At the EV93 level, Hf2VS3Te3 [P3m1] shows a DOS within ~0.2 eV of E<sub>F</sub> of 0.440 states/eV per atom, a spin polarization near E<sub>F</sub> of 51.22 % and a largest atomic spin magnetic moment of 1.596 Bohr magnetons.